DFT results

r2SCAN gives an In atom (with a share of the trapped electrons; neighbours O at 2.15, 2.25, 2.50 and 2.52 Å; nearest metal Zn at 2.70 Å; 2.47 Å from the defect) at an O vacancy holding one H (charge -1; as H on metal; the missing O was bonded to 1 In, 1 Ga and 1 Zn; nearest metals Zn at 1.6 Å, Ga at 2.0 Å, In at 2.5 Å, Ga at 3.2 Å and Zn at 3.7 Å) in low-density a-InGaZnO4 (ρ = 4.75 g/cm³) (remark: such values missed their lab check, which had only other elements; a learned potential made the glass; metals trap two of the electrons, and in HSE06 such forms are almost never as stable as charge +1) a QCC C_Q for In-115 of 284 MHz and an asymmetry parameter of the nuclear quadrupole interaction of 0.83. LAK on r²SCAN geometries predicts that an In atom (bonded to 5 O; 3.27 Å from the defect) at interstitial H (charge -1; as H on metal; nearest metals Zn at 1.7 Å, In at 1.7 Å, Zn at 2.5 Å, In at 3.1 Å and In at 3.3 Å) in amorphous In-Ga-Zn oxide (In:Ga:Zn = 5:1:3) (remark: such values missed their lab check, which had only other elements; a learned potential made the glass; usually not the lowest form at this charge) has a QCC C_Q for In-115 of 145 MHz. r2SCAN predicts that an In atom (bonded to 6 O; 3.91 Å from the defect) at an O vacancy (charge 0; the missing O was bonded to 2 In and 1 Zn; nearest metals In at 1.7 Å, In at 1.9 Å, Zn at 2.1 Å, In at 3.4 Å and In at 3.5 Å) in a-In–Ga–Zn–O with cation ratio In:Ga:Zn = 10:1:1 (remark: such values missed their lab check, which had only other elements; a learned potential made the glass; it may ionize in a larger cell) has a QCC C_Q for In-115 of 242 MHz and an asymmetry parameter of the nuclear quadrupole interaction of 0.53. HSE06 on r²SCAN geometries predicts that an In atom (bonded to 5 O; 3.13 Å from the defect) at interstitial H (charge -1; as H on metal; nearest metals Zn at 1.6 Å, In at 1.9 Å, In at 2.4 Å, In at 3.1 Å and In at 3.2 Å) in a-In–Ga–Zn–O with cation ratio In:Ga:Zn = 4:2:3 (remark: such values missed their lab check, which had only other elements; a learned potential made the glass; usually not the lowest form at this charge; includes a lasting rearrangement of the glass) has a QCC C_Q for In-115 of 143 MHz.